Simulation summary

When the reaction Mo(CH2CHCH2)Cp(CO)2* → MoCp(CO)2* + CH2CHCH2* on Mo(110) precovered with 11.4 H per nm² (in-plane cell area 1.75 nm²) is calculated with RPBE//rev-vdW-DF2 (remark: the path may rise further; only an estimate, as no saddle converged), the saddle-point energy with respect to the gaseous reactant is -0.04 eV.
When C2H2* → 2 CH* on O-precovered Rh(111) (11.9 O/nm²) (in-plane cell area 1.01 nm²) is calculated with RPBE//rev-vdW-DF2 (remark: the layer rearranges into a higher form than its reference, and a lower one may exist; any barrier to entering the layer is left out), the saddle-point energy with respect to the gaseous reactant is 0.92 eV.
We ran rev-vdW-DF2 on the reaction HCOOH* → HCO* + OH* on Ru(0001) precovered with 1.9 (Cp) per nm² (1.59 nm² cell) (remark: this method missed its lab check on clean surfaces' barriers; any barrier to entering the layer is left out; a reactant or product has no intact minimum) and found that its saddle-point energy with respect to the gaseous reactant is -0.71 eV.
We ran RPBE//rev-vdW-DF2 on Ti(CH3)Cl3* → Ti(CH3)Cl2* + Cl* on C49 TiSi2(021) (Si-terminated, a < c < b setting) (remark: DFT didn't follow the whole path) and found that its saddle-point energy with respect to the gaseous reactant is 0.63 eV.
When the reaction I2* → 2 I* on Al-terminated θ-CuAl2(001) is calculated with rev-vdW-DF2 (remark: this method missed its lab check; the path may rise further; only an estimate, as no saddle converged; a reactant or product has no intact minimum), the saddle-point energy with respect to the gaseous reactant is -1.68 eV.
We ran r2SCAN+rVV10//rev-vdW-DF2 on the dissociation of adsorbed BHF2 into adsorbed BHF and F on Ir(111) (remark: the same calculation in rev-vdW-DF2 missed its lab check; the path may rise further; only an estimate, as no saddle converged; a reactant or product has no intact minimum; further bonds break past the saddle) and found that its saddle-point energy with respect to the gaseous reactant is -0.27 eV.
We ran optB88-vdW//rev-vdW-DF2 on H loss from SiH3N(CH3)2* to give SiH2N(CH3)2* and H* on the Si-terminated (112) facet of tetragonal-phase MoSi2 already carrying 12.1 O adatoms per nm² (in-plane cell area 1.24 nm²) (remark: the same calculation in rev-vdW-DF2 missed its lab check on clean surfaces' barriers; the layer has a lower arrangement that the search missed; the surface itself rearranges; may include a further rebuilding of the surface; any barrier to entering the layer is left out) and found that its saddle-point energy with respect to the gaseous reactant is -0.19 eV.
When the SiCl4* → SiCl3* + Cl* step on ruthenium/silicon-terminated CsCl-type RuSi(110) is calculated with RPBE//rev-vdW-DF2 (remark: DFT didn't follow the whole path), the saddle-point energy with respect to the gaseous reactant is 1.51 eV.
When the reaction SiI3N(C(CH3)(NCH(CH3)2))(CH(CH3)2)* → iPr-amd* + SiI3* on Si-terminated NiSi2(111) (iPr-amd: N,N'-diisopropylacetamidinate) is calculated with optB88-vdW//rev-vdW-DF2 (remark: the same calculation in rev-vdW-DF2 missed its lab check), the saddle-point energy with respect to the gaseous reactant is 1.01 eV.
When amidinate ligand loss from adsorbed Al(iPr-amd)I2 to give AlI2* and iPr-amd* on the mixed Al–Co termination of CoAl(110) (iPr-amd: N,N'-diisopropylacetamidinate) is calculated with optB88-vdW//rev-vdW-DF2 (remark: the same calculation in rev-vdW-DF2 missed its lab check; only an estimate, as no saddle converged; further bonds break past the saddle), the saddle-point energy with respect to the gaseous reactant is 0.04 eV.
We ran rev-vdW-DF2 on ScCl3(ad) → ScCl2(ad) + Cl(ad) on Al/Sc-terminated Al3Sc(111) precovered with 10.3 × 10¹⁴ Sc atoms/cm² (in-plane cell area 1.16 nm²) (remark: this method missed its lab check on clean surfaces' barriers) and found that its saddle-point energy with respect to the gaseous reactant is -3.90 eV and its transition-state energy relative to that on the clean surface, both referenced to the gas phase is -1.62 eV.